DFT results

Crystal, Space group, Method, Result
YTa6C3S6, C2/m, r2SCAN meta-GGA, Drude plasma energy ħΩ_p 3.80 eV; square root of the mean-square Fermi velocity 6.36 ×10⁵ m/s; interconnect figure of merit ρλ 22.9 ×10⁻¹⁶ Ω m²; minimum plasma energy ħω_p 0.99 eV; maximum plasma energy ħω_p 4.61 eV; resistivity scaling figure of merit ρλ for the best axis 15.8 ×10⁻¹⁶ Ω m²
(NH4)2Mo4O13, P-1, r2SCAN meta-GGA, "E_g (r2SCAN, no SOC) 3.53 eV"
Cs2RbTlI4, P2/m, r2SCAN with spin–orbit coupling, band gap E_g including spin-orbit coupling (r2SCAN) 3.45 eV
CoNi3Pd4, C2/m, r2SCAN meta-GGA, μ_0M_s 0.68 T; DOS spin polarization at E_F -73 %
HfS2Br2, P-1, r2SCAN+rVV10, effective electron mass at 11° to the c direction 1.9 m0; electron effective mass m_e* at 14° to [1−10] 3.9 m0; electron effective mass m_e* at 13° to [11−1] 17 m0
Mg4ZnGa, R-3m, r2SCAN meta-GGA, maximum ρλ over the transport axes 13.8 ×10⁻¹⁶ Ω m²
CaHf2TiN4, Imma, r2SCAN meta-GGA, zz component of the Ca electric-field-gradient tensor in its principal axis system 1.20 ×10²¹ V/m²; EFG asymmetry parameter η at the Ca site 0.05; unsigned quadrupole coupling constant (QCC) of Ca 1.18 MHz; highest nuclear quadrupole resonance frequency of calcium 0.254 MHz
ScNiPdIn, F-43m, r2SCAN meta-GGA, partial DOS of Sc 3d states at E_F per eV and Sc atom 0.57; partial DOS of Ni 3d states at E_F per eV and Ni atom 0.61; partial DOS of Pd 4d states at E_F per eV and Pd atom 0.23; partial DOS of In 5s states at E_F per eV and In atom 0.046; partial DOS of In 5p states at E_F per eV and In atom 0.48